Computed values

1. LiGdHgPb (F-43m, cubic): r²SCAN ΔE_f -0.51 eV atom⁻¹
2. Sr2RuAuN (P4/mmm, tetragonal): r²SCAN ΔE_f -0.62 eV atom⁻¹
3. MnSbO4 (Pbcn, orthorhombic): r2SCAN+U ΔE_f -1.82 eV atom⁻¹
4. CoHf6Cl15 (Im-3m): r²SCAN ΔE_f -1.94 eV atom⁻¹